Relaxed structures from a DFT study of one Cl atom on free-standing monolayer 1H-WS2 with one S vacancy in the upper face

They can include metastable forms, forms that only their symmetry keeps from distorting, and reference structures, such as a clean host or a free molecule. Many lattices were held, and may come from another functional. Learned potentials proposed many of the starting structures, and made any amorphous part.

A sheet (1 Cl, 53 S and 27 W atoms, net moment 1 μB), relaxed in r2SCAN+rVV10:
81
Lattice="14.2861 8.2481 0 -14.2861 8.2481 0 0 0 17" pbc="T T F"
S 1.586 2.791 6.784
S 4.764 2.757 6.815
S -6.357 5.496 6.84
S -3.182 5.488 6.849
S -0.014 5.494 6.84
S 3.171 5.517 6.821
S 6.347 5.509 6.83
S 9.527 5.507 6.848
S -11.082 8.236 6.785
S -7.929 8.245 6.822
S -4.764 8.243 6.838
S -1.594 8.245 6.844
S 1.576 8.255 6.839
S 4.752 8.26 6.838
S 7.929 8.255 6.845
S -6.347 11 6.829
S -3.179 10.997 6.845
S 3.156 11.008 6.85
S 6.337 11.003 6.845
S 4.744 13.747 6.841
S -1.607 2.719 6.866
S 14.268 8.245 6.913
S 11.115 8.26 6.871
S -0.01 11.001 6.853
S 9.517 10.997 6.854
S -1.581 13.753 6.871
S 1.546 13.754 6.866
W 1.649 0.959 8.293
W -3.185 3.663 8.42
W -0.004 3.653 8.394
W 3.169 3.679 8.369
W 6.346 3.67 8.382
W -11.132 6.428 8.396
W -7.946 6.42 8.393
W -4.771 6.413 8.402
W -1.594 6.413 8.404
W 1.581 6.416 8.391
W 4.754 6.421 8.39
W 7.927 6.418 8.4
W 11.104 6.417 8.424
W -9.522 9.164 8.369
W -6.355 9.166 8.391
W -3.182 9.161 8.403
W -0.01 9.163 8.406
W 3.163 9.168 8.402
W 6.336 9.17 8.403
W 9.505 9.166 8.417
W -4.77 11.914 8.4
W -1.601 11.906 8.417
W 1.573 11.916 8.42
W 4.75 11.919 8.405
W 7.924 11.917 8.407
W 12.67 9.162 8.456
W -0.023 14.649 8.455
S 1.593 2.728 9.927
S 4.753 2.751 9.929
S 3.169 5.496 9.946
S -11.134 8.274 9.927
S -7.949 8.256 9.947
S -1.59 2.766 9.983
S -9.539 5.514 9.954
S -6.365 5.506 9.961
S -3.184 5.504 9.968
S 0 5.489 9.953
S 6.336 5.496 9.951
S 9.505 5.494 9.967
S -4.775 8.248 9.958
S -1.596 8.243 9.965
S 1.58 8.242 9.96
S 4.75 8.247 9.958
S 7.913 8.246 9.967
S 11.064 8.245 9.991
S -6.364 10.998 9.951
S -3.194 10.987 9.966
S -0.011 10.988 9.976
S 3.168 10.996 9.968
S 6.335 11.002 9.966
S 9.505 11.003 9.976
S -1.619 13.715 9.991
S 1.594 13.746 9.982
Cl 14.116 8.156 10.216

A sheet (1 Cl, 53 S and 27 W atoms, net moment 1 μB), relaxed in r2SCAN+rVV10:
81
Lattice="14.2861 8.2481 0 -14.2861 8.2481 0 0 0 17" pbc="T T F"
S -0.025 16.477 5.703
S -1.624 2.715 5.806
S 1.577 2.718 5.797
S -0.021 5.488 5.842
S -11.142 8.25 5.802
S 11.099 8.254 5.807
S -4.785 13.731 5.845
S -1.589 13.728 5.804
S 1.544 13.729 5.805
S 4.743 13.73 5.845
S -6.37 5.484 5.864
S -3.197 5.477 5.861
S 3.156 5.483 5.855
S 6.327 5.484 5.864
S -7.961 8.237 5.859
S -4.784 8.232 5.87
S -1.61 8.234 5.864
S 1.567 8.233 5.864
S 4.741 8.236 5.869
S 7.919 8.237 5.859
S -9.542 10.983 5.853
S -6.37 10.981 5.864
S -3.192 10.982 5.859
S -0.021 10.979 5.855
S 3.149 10.984 5.859
S 6.328 10.982 5.865
S 9.499 10.984 5.857
W -12.794 9.102 7.309
W 12.749 9.108 7.317
W -0.023 14.725 7.315
W -3.187 3.629 7.408
W -0.024 3.62 7.367
W 3.147 3.637 7.403
W -7.967 6.404 7.415
W -4.781 6.394 7.426
W -1.606 6.392 7.415
W 1.565 6.39 7.414
W 4.738 6.398 7.424
W 7.924 6.403 7.415
W -6.376 9.15 7.425
W -9.568 9.151 7.405
W -3.194 9.153 7.425
W -0.021 9.151 7.421
W 3.151 9.155 7.425
W 6.334 9.15 7.426
W 9.524 9.151 7.407
W -7.961 11.896 7.421
W -4.776 11.905 7.415
W -1.598 11.916 7.406
W 1.554 11.917 7.406
W 4.733 11.905 7.416
W 7.917 11.898 7.422
W -3.166 14.665 7.37
W 3.123 14.665 7.369
S -1.559 2.647 8.925
S 1.523 2.65 8.875
S -11.23 8.232 8.921
S 11.189 8.233 8.923
S -1.56 13.815 8.922
S 1.516 13.817 8.922
S -0.021 5.444 8.957
S -6.378 5.485 8.981
S -3.183 5.462 8.976
S 3.145 5.464 8.975
S 6.334 5.485 8.979
S -7.984 8.235 8.975
S -4.784 8.232 8.985
S -1.606 8.227 8.98
S 1.564 8.226 8.98
S 4.74 8.234 8.984
S 7.939 8.233 8.977
S -9.561 10.973 8.973
S -6.366 10.988 8.98
S -3.184 11.002 8.976
S -0.022 10.999 8.973
S 3.14 11.003 8.976
S 6.324 10.988 8.98
S 9.516 10.974 8.975
S -4.748 13.752 8.956
S 4.705 13.753 8.956
Cl 1.63 3.003 11.297

A sheet (1 Cl, 53 S and 27 W atoms, net moment 1 μB), relaxed in r2SCAN+rVV10:
81
Lattice="14.2861 8.2481 0 -14.2861 8.2481 0 0 0 17" pbc="T T F"
Cl -14.277 8.25 5.673
S -0.001 0.001 8.144
S -1.606 2.736 8.15
S 11.113 8.27 8.148
S -1.569 13.739 8.148
S 1.566 13.739 8.148
S 1.603 2.736 8.151
S -4.768 2.752 8.199
S 4.765 2.752 8.2
S -9.527 5.5 8.188
S -6.352 5.501 8.205
S -3.179 5.495 8.201
S -0.002 5.496 8.19
S 3.177 5.495 8.202
S 6.349 5.5 8.206
S 9.524 5.499 8.188
S -4.764 8.248 8.211
S -1.59 8.245 8.205
S 1.587 8.245 8.205
S 4.761 8.247 8.21
S -11.116 8.27 8.15
S -7.939 8.253 8.201
S 7.937 8.252 8.2
S -6.349 10.997 8.206
S -3.172 10.995 8.2
S -0.002 10.991 8.198
S 3.169 10.995 8.199
S 6.346 10.997 8.204
W -1.545 0.892 9.669
W 1.543 0.891 9.671
W -0.001 3.628 9.717
W -11.145 6.434 9.716
W 11.143 6.434 9.715
W -1.58 11.927 9.75
W 1.577 11.927 9.749
W -0.001 14.713 9.668
W -6.352 3.666 9.763
W -3.169 3.651 9.751
W 3.166 3.651 9.752
W 6.349 3.666 9.764
W -7.947 6.419 9.758
W -4.762 6.411 9.767
W -1.589 6.404 9.758
W 1.585 6.404 9.758
W 4.76 6.411 9.768
W 7.945 6.42 9.757
W -9.542 9.165 9.752
W -6.354 9.166 9.768
W -3.173 9.167 9.767
W -0.002 9.163 9.763
W 3.17 9.167 9.766
W 6.352 9.165 9.766
W 9.539 9.165 9.75
W -4.755 11.919 9.758
W 4.752 11.919 9.757
S -4.753 2.743 11.316
S -1.547 2.675 11.274
S 1.543 2.675 11.275
S 4.751 2.743 11.318
S -9.562 5.519 11.298
S -6.359 5.5 11.322
S -3.167 5.48 11.319
S -0.002 5.457 11.299
S 3.164 5.481 11.32
S 6.357 5.501 11.323
S 9.56 5.52 11.298
S -11.198 8.248 11.275
S -7.958 8.248 11.32
S -4.763 8.247 11.327
S -1.586 8.239 11.322
S 1.583 8.24 11.322
S 4.761 8.248 11.326
S 7.956 8.25 11.319
S 11.196 8.249 11.273
S -6.344 11.004 11.323
S -3.164 11.014 11.319
S -0.001 11.009 11.315
S 3.162 11.014 11.318
S 6.342 11.004 11.321
S -1.545 13.821 11.273
S 1.542 13.82 11.273

A sheet (1 Cl, 53 S and 27 W atoms, net moment 1 μB), relaxed in r2SCAN+rVV10:
81
Lattice="14.2861 8.2481 0 -14.2861 8.2481 0 0 0 17" pbc="T T F"
Cl 11.045 8.131 5.702
S -14.281 8.246 8.02
S -1.598 2.731 8.12
S 1.6 2.731 8.119
S -11.12 8.267 8.119
S -1.563 13.743 8.12
S 1.566 13.744 8.121
S -4.766 2.754 8.167
S 4.766 2.751 8.168
S -9.522 5.497 8.158
S -6.349 5.502 8.177
S -3.177 5.494 8.172
S 0.001 5.502 8.157
S 3.178 5.494 8.171
S 6.35 5.5 8.176
S -4.761 8.248 8.183
S -1.589 8.248 8.178
S 1.59 8.248 8.178
S 4.761 8.247 8.183
S -7.939 8.252 8.173
S 7.937 8.251 8.171
S 11.122 8.267 8.169
S -6.348 10.995 8.177
S -3.169 10.998 8.173
S 0.002 10.993 8.169
S 3.17 10.998 8.173
S 6.349 10.995 8.178
S -4.763 13.744 8.157
W -1.507 0.876 9.634
W -12.767 9.123 9.63
W 0.001 14.743 9.631
W -3.165 3.646 9.72
W 0 3.633 9.682
W 3.166 3.647 9.719
W -6.347 3.667 9.735
W 6.348 3.665 9.734
W -11.141 6.432 9.684
W -7.947 6.419 9.729
W -4.76 6.411 9.739
W -1.585 6.405 9.729
W 1.587 6.404 9.728
W 4.76 6.41 9.738
W 7.947 6.419 9.728
W -9.545 9.165 9.72
W -6.354 9.164 9.739
W -3.171 9.169 9.739
W 0.001 9.166 9.735
W 3.172 9.169 9.739
W 6.354 9.163 9.739
W 9.538 9.17 9.723
W -4.755 11.92 9.729
W -1.573 11.931 9.721
W 1.577 11.931 9.721
W 4.755 11.92 9.729
W -3.143 14.674 9.687
S -1.536 2.665 11.239
S 1.538 2.664 11.236
S -11.209 8.248 11.237
S 11.211 8.249 11.245
S -1.535 13.83 11.241
S 1.539 13.831 11.237
S -4.749 2.744 11.289
S 4.748 2.741 11.286
S -9.561 5.519 11.27
S -6.357 5.501 11.293
S -3.163 5.476 11.288
S 0.001 5.457 11.27
S 3.164 5.476 11.289
S 6.357 5.499 11.292
S 9.559 5.518 11.272
S -7.961 8.249 11.29
S -4.761 8.248 11.298
S -1.584 8.24 11.293
S 1.585 8.24 11.293
S 4.761 8.247 11.298
S 7.958 8.247 11.292
S -6.345 11.003 11.293
S -3.161 11.019 11.289
S 0.001 11.012 11.288
S 3.162 11.018 11.29
S 6.346 11.003 11.293

A sheet (1 Cl, 53 S and 27 W atoms, net moment 1 μB), relaxed in r2SCAN+rVV10:
81
Lattice="14.2861 8.2481 0 -14.2861 8.2481 0 0 0 17" pbc="T T F"
Cl 13.834 8.039 5.692
S -1.62 2.726 8.13
S 1.589 2.729 8.131
S 14.263 8.237 8.12
S -11.129 8.26 8.13
S 11.097 8.262 8.13
S -1.584 13.729 8.128
S 1.551 13.73 8.128
S 4.752 2.744 8.181
S -6.365 5.492 8.187
S -3.193 5.487 8.183
S -0.015 5.488 8.171
S 3.164 5.488 8.183
S 6.335 5.492 8.186
S 9.51 5.491 8.169
S -7.952 8.245 8.182
S -4.777 8.24 8.193
S -1.603 8.238 8.187
S 1.573 8.238 8.187
S 4.748 8.24 8.193
S 7.923 8.245 8.183
S -6.363 10.989 8.186
S -3.185 10.988 8.181
S -0.016 10.984 8.18
S 3.156 10.988 8.182
S 6.333 10.989 8.187
S 9.504 10.991 8.182
S 4.746 13.74 8.17
W 12.725 9.128 9.649
W -0.019 14.705 9.647
W 1.529 0.883 9.65
W -3.182 3.643 9.732
W -0.015 3.62 9.697
W 3.152 3.643 9.732
W 6.335 3.658 9.745
W -7.961 6.412 9.739
W -4.776 6.403 9.749
W -1.601 6.397 9.739
W 1.572 6.397 9.739
W 4.746 6.403 9.749
W 7.93 6.411 9.739
W 11.128 6.425 9.696
W -9.555 9.157 9.732
W -6.368 9.158 9.749
W -3.187 9.159 9.749
W -0.015 9.155 9.745
W 3.157 9.159 9.748
W 6.338 9.158 9.75
W 9.525 9.156 9.734
W -4.769 11.911 9.738
W -1.595 11.92 9.732
W 1.563 11.92 9.731
W 4.739 11.911 9.739
W 7.921 11.906 9.746
W 3.127 14.673 9.696
S -1.56 2.665 11.255
S 1.53 2.666 11.254
S 4.736 2.735 11.297
S -0.014 5.448 11.28
S -6.373 5.493 11.304
S -3.181 5.472 11.301
S 3.151 5.472 11.301
S 6.343 5.492 11.304
S 9.544 5.51 11.279
S -11.214 8.24 11.254
S -7.972 8.242 11.301
S -4.777 8.24 11.308
S -1.6 8.232 11.304
S 1.57 8.232 11.303
S 4.746 8.24 11.308
S 7.941 8.24 11.302
S 11.182 8.239 11.256
S -6.359 10.996 11.304
S -3.18 11.006 11.301
S -0.015 11.001 11.297
S 3.148 11.006 11.3
S 6.328 10.996 11.305
S 9.52 10.984 11.299
S -1.56 13.813 11.254
S 1.527 13.813 11.253
S 4.711 13.76 11.28

A sheet (1 Cl, 53 S and 27 W atoms, net moment 1 μB), relaxed in r2SCAN+rVV10:
81
Lattice="14.2861 8.2481 0 -14.2861 8.2481 0 0 0 17" pbc="T T F"
Cl 0.004 0.359 5.681
S -0.001 0.024 8.134
S -1.607 2.754 8.142
S 1.604 2.754 8.142
S -11.117 8.287 8.142
S 11.114 8.288 8.141
S -1.569 13.756 8.141
S 1.568 13.756 8.141
S -4.767 2.77 8.193
S 4.765 2.77 8.193
S -9.526 5.518 8.181
S -6.351 5.518 8.198
S -3.179 5.513 8.194
S -0.001 5.514 8.181
S 3.177 5.512 8.193
S 6.349 5.518 8.198
S 9.524 5.517 8.181
S -7.94 8.271 8.193
S -4.764 8.265 8.203
S -1.59 8.263 8.197
S 1.587 8.263 8.197
S 4.762 8.265 8.203
S 7.937 8.271 8.193
S -6.349 11.015 8.197
S -3.171 11.013 8.191
S -0.001 11.01 8.19
S 3.169 11.013 8.191
S 6.348 11.015 8.197
W -1.544 0.911 9.661
W 1.541 0.91 9.662
W -0.001 3.646 9.709
W -3.168 3.67 9.745
W 3.166 3.669 9.745
W -7.947 6.438 9.75
W -11.145 6.451 9.708
W 11.143 6.451 9.707
W -9.543 9.182 9.743
W 9.54 9.183 9.744
W -4.754 11.937 9.749
W -1.58 11.945 9.742
W 1.578 11.945 9.741
W 4.753 11.937 9.749
W -0.001 14.731 9.661
W -6.351 3.684 9.756
W 6.349 3.684 9.756
W -4.762 6.429 9.76
W -1.588 6.423 9.75
W 1.586 6.423 9.75
W 4.76 6.429 9.76
W 7.945 6.437 9.75
W -6.355 9.184 9.759
W -3.173 9.185 9.759
W -0.001 9.181 9.755
W 3.171 9.185 9.759
W 6.353 9.184 9.759
S -1.545 2.692 11.267
S 1.543 2.692 11.267
S -4.753 2.761 11.31
S 4.751 2.76 11.309
S -9.561 5.536 11.29
S -6.359 5.518 11.315
S -3.167 5.5 11.313
S -0.001 5.475 11.291
S 3.165 5.499 11.313
S 6.357 5.518 11.315
S 9.56 5.536 11.29
S -11.2 8.265 11.266
S -7.958 8.267 11.311
S -4.763 8.267 11.319
S -1.586 8.258 11.314
S 1.584 8.258 11.314
S 4.761 8.266 11.319
S 7.956 8.267 11.312
S 11.197 8.266 11.266
S -6.344 11.022 11.314
S -3.164 11.032 11.31
S -0.001 11.028 11.307
S 3.162 11.032 11.31
S 6.342 11.022 11.314
S -1.544 13.839 11.265
S 1.542 13.838 11.265

A sheet (1 Cl, 53 S and 27 W atoms, net moment 1 μB), relaxed in r2SCAN+rVV10:
81
Lattice="14.2861 8.2481 0 -14.2861 8.2481 0 0 0 17" pbc="T T F"
S 11.161 8.284 5.981
Cl -14.242 8.227 7.624
S -1.558 2.729 7.829
S 1.645 2.76 7.81
S -11.089 8.272 7.833
S -1.568 13.708 7.799
S 1.629 13.72 7.804
S -4.73 2.75 7.887
S -9.49 5.502 7.869
S -6.315 5.498 7.894
S -3.143 5.488 7.885
S 0.038 5.512 7.855
S 3.225 5.502 7.876
S 6.395 5.503 7.892
S -7.905 8.249 7.882
S -4.731 8.241 7.894
S -1.557 8.243 7.879
S 1.633 8.246 7.877
S 4.81 8.249 7.894
S 7.984 8.255 7.889
S 11.177 8.277 7.91
S -9.478 11.001 7.874
S -6.314 10.992 7.888
S -3.146 10.983 7.876
S 0.038 10.977 7.858
S 3.221 10.989 7.871
S 6.392 10.997 7.896
S -4.724 13.745 7.869
W 1.517 0.939 9.329
W 0.014 14.683 9.292
W -1.374 0.923 9.368
W -3.121 3.642 9.432
W 0.042 3.65 9.384
W 3.205 3.655 9.42
W -11.118 6.433 9.386
W -7.915 6.42 9.442
W -1.547 6.406 9.433
W 1.628 6.408 9.43
W 4.801 6.413 9.449
W 7.992 6.421 9.447
W -9.512 9.169 9.42
W -3.138 9.161 9.446
W 0.038 9.159 9.431
W 3.214 9.167 9.443
W 9.558 9.185 9.447
W -7.9 11.912 9.445
W -4.722 11.916 9.438
W -1.539 11.917 9.408
W 1.617 11.918 9.405
W 4.791 11.921 9.438
W -3.098 14.633 9.402
W -6.306 3.669 9.455
W -4.725 6.408 9.453
W -6.322 9.161 9.451
W 6.397 9.161 9.457
S -11.209 8.273 10.924
S 11.286 8.26 10.91
S -1.475 13.802 10.942
S 1.548 13.82 10.919
S -1.478 2.677 10.968
S 1.574 2.678 10.951
S -4.704 2.753 11.014
S -9.538 5.525 10.976
S -6.325 5.504 11.01
S -3.121 5.476 10.998
S 0.043 5.468 10.974
S 3.203 5.479 10.995
S 6.396 5.498 11.005
S -4.727 8.246 11.01
S -1.545 8.24 10.997
S 1.623 8.241 10.995
S 4.799 8.249 11.009
S 7.995 8.245 11.019
S -7.936 8.252 11.001
S -9.506 10.988 10.992
S -6.31 11 11.005
S -3.12 11.012 10.991
S 0.041 11.007 10.977
S 3.193 11.018 10.991
S 6.38 11.006 11.008
S -4.69 13.756 10.991
